Calculated properties

tetragonal strontium nickel tungstate was studied in r²SCAN, where its net magnetization equals 0.2 μB per atom.
Within PBEsol, CoSnO3 (space group R-3) is found to have a net magnetization of 0.6 μB per atom.
Within WC, CuAl2-type iron digermanide (-1.5% uniaxial strain along [001]) is found to have a net magnetization of 0.4 μB per atom.
Within PBEsol, tetragonal Fe6Co2MnNi (space group I4mm) (I4mm order with 71% unlike pairs) is found to have a net magnetization of 2.0 μB per atom.
orthorhombic FeCo3Ge (space group Cmcm) (at 6 GPa) was studied in PBEsol, where its net magnetization equals 1.3 μB per atom.
Within r²SCAN, orthorhombic Co2PtSiGe (space group Amm2) is found to have a net magnetization of 0.0 μB per atom.
hexagonal VNbGe2 (space group P-6m2) (at 5 GPa) was studied in LDA, where its net magnetization equals 0.4 μB per atom.
Within rMS-RPBEl, orthorhombic CoNiInSb (space group Pmma) (+3% biaxial strain in the (100) plane) is found to have a net magnetization of 0.3 μB per atom.
Within TM, UPt (space group Cmcm) (+1.2% biaxial strain in the (001) plane) (remark: doubtful: a label or description may not fit the structure that was computed) is found to have a net magnetization of 0.6 μB per atom. In the lab, unstrained UPt (CrB type, Cmcm) shows a saturation moment per atom of 0.113 μB.
AuCuFe2O4 (space group P-6m2) (+2.4% biaxial strain in the (0001) plane) was studied in LDA, where its net magnetization equals 1.0 μB per atom.
orthorhombic Mn2Li5Ga (space group Pbam) (on the lattice of Mn2Ag5Ga) was studied in HSE06, where its net magnetization equals 0.0 μB per atom.
Within PBEsol, rhombohedral CsRb3Gd4Te8 (space group R-3m) is found to have a net magnetization of 1.8 μB per atom.